Calculated properties

[DFT-PBEsol] Pb3ZrTi2O9 in Pm, Ba substituting for Pb (4-fold site), 1 in 6: calculated widest gap near the Fermi level = 2.114 eV, calculated gap between filled and empty levels = 2.114 eV